* Zr₂N₂O (001) (No. 12), 13.4 Å slab: r2SCAN meta-GGA work function 2.28 eV
* Sn₃Pb₃Se₂Te₄ (No. 8), neutral v_Pb (site 1 of 3), relative to the pure elements, supercell of 36 atoms: HSE06 hybrid DFT (remark: doubtful: it includes the strain energy of another functional's geometry) formation energy 1.62 eV
* ordered Sn₀.₂₅Si₀.₇₅AsS (No. 1): vdW-DF2 hole mass (harmonic mean over directions) 1.266 m_e
* ordered InP₀.₄As₀.₆ (No. 22), Se_As (site 2 of 2), 1/9 substitution: MACE-MPA-0 (machine-learned potential) substitution energy -0.18 eV
* V₆HfGe₆ (No. 191), Mo_V, 1/18 substitution: WC (remark: doubtful: it includes the strain energy of another functional's geometry) substitution energy 0.62 eV
* NiIr₄ (10-11) (No. 166), 9.3 Å slab: SCAN+rVV10 (remark: doubtful: it includes the strain energy of another functional's geometry) surface energy 3.43 J/m2
* GeP (No. 160), 2D sheet, 1-layer-thick film: HSE06+BSE binding energy of the lowest direct exciton 0.499 eV, energy of the lowest bright exciton 2.458 eV
* CoRuHfSc (110) (No. 216), 6.7 Å slab: DFT (PBEsol) surface energy 2.26 J/m2
* WP2 (Cmc21), Rh substituting for W, 1 in 12: r2SCAN meta-GGA density of states within about 0.4 eV of the Fermi level 0.185 states/eV per atom
* Sn₂HfGeO₈ (No. 8), neutral Hfᵢ, relative to the pure elements, supercell of 36 atoms: DFT (PBEsol) formation energy -4.35 eV
* BiNbTi₅Zr (No. 38): PET-OMat-S (machine-learned potential) elastic Debye temperature 271.3 K
* CaMnNiP2 (I-4m2), neutral Ca vacancy, 25-atom cell: DFT-LDA density of states within about 0.4 eV of the Fermi level 0.628 states/eV per atom